When VPO5 (P4/nmm) (started as P4/nmm) is calculated with PBEsol, the C33 is 17.42 GPa, the C44 is 14.10 GPa, the isotropic Poisson ratio (VRH) is 0.234, the speed of sound (longitudinal, polycrystalline) is 5.458 km s⁻¹, the polycrystalline transverse sound velocity is 3.215 km s⁻¹ and the θD from the mean sound velocity is 463.7 K.
When rhombohedral CrNiF6 (R-3, rhombohedral) (-2% equibiaxial strain in (0001)) is calculated with GAM, the net magnetization is 0.00 μ_B/atom.
When Cs2InSb (P21/m) (-0.5% uniaxial strain along [010]) is calculated with HSE06, the maximum distance from In to its first-shell neighbors is 2.923 angstrom and the mean transverse strain ε_trans is 0.114 %.
When PbZn4S3Se2 (Imm2) is calculated with r²SCAN+rVV10, the calculated Eg is 1.27 eV.
When monoclinic Sr2Pb3O8 (C2/m, monoclinic) is calculated with PBEsol, the electron effective mass is 0.35 m0.
When orthorhombic Cs2MgPb (Cmcm, orthorhombic) is calculated with SOGGA, the volume is 46.0 Å^3/atom.
When CoNiCu9Al (P3m1) is calculated with BLYP, the calculated Eg is 0.00 eV.
We ran PBEsol+SOC on rhombohedral Fe4MnAl2 (R-3m, rhombohedral) (at 2 GPa) and found that its net magnetization is 1.40 μ_B/atom.